When AsLu12PS8 (Amm2) is calculated with r2SCAN+rVV10 (remark: doubtful: the cell and its end members may not have kept one structure), the ΔH_mix relative to Lu6AsS4 (Cmcm) and Lu6PS4 (Cmcm) is 0.227 meV atom⁻¹.